Simulation summary

With N12, we obtain for a neutral selenium-on-platinum antisite (SePt) (site 1 of 4) in trigonal Pt4 S3 Se7 Ti1 (P3m1) (45-atom cell, μi = μi(pure element)) (remark: doubtful: it includes the strain energy of another functional's geometry) an E_f of 1.6 eV. With r²SCAN, we obtain for monoclinic Ag8 Al3 (C2/m) a D(E) averaged from about 0.4 eV below to about 0.4 eV above EF of 0.255 states/eV per atom. With PBEsol, we obtain for monoclinic Mn2 Nb1 Ni1 Ta2 (C2/m) an average volume per atom of 14 Å^3/atom. Calculations on orthorhombic Au1 Ba2 Se1 (Cmcm) with HISS yield a D(E) averaged from about 0.2 eV below to about 0.2 eV above EF of 0.485 states/eV per atom. Calculations on a (001)-cut slab of Al8 Fe1 Rh2 (around 11 Å in thickness, indices relative to the ordered structure's axes, outermost Al exchanged for In) with HSE06 (remark: doubtful) yield a work function φ of 4.4 eV. With HSE06, we obtain for a (100)-cut slab of Ag1 Mg1 Sr1 (slab thickness of about 8 Å, surface indexed in the ordered cell) (remark: doubtful) a D(E) averaged from about 0.2 eV below to about 0.2 eV above EF of 0.415 states/eV per atom. With r²SCAN, we obtain for Cd substituting for In (site 2 of 3) in In2PAs (I212121) (1 in 16) a lattice parameter a of 5.987 Å, a b of 5.987 Å, a c of 24.13 Å, a doped-site bond distance d_avg, averaged over the 4 nearest neighbours of 2.598 Å and a change in cell volume per atom of -0.159 %. Calculations on Ca substituting for Pt in PtTe2 (P-3m1) (1 in 18) with r²SCAN (remark: doubtful) yield an energy of substitution of -1.2 eV.